| compound | space group | functional | energy of mixing from AlSb and InSb in the F-43m structure [meV/atom] |
|---|---|---|---|
| cubic ordered Al₀.₂₅In₀.₇₅Sb | #215 | GGA-PBE | 8.242 |